Compound & Space group & Functional & Harmonic average of the effective mass of holes over crystal directions [m₀] \\
\hline
PtPbH$_6$ & R$\bar{3}$m & DFT-PBEsol & 1.031 \\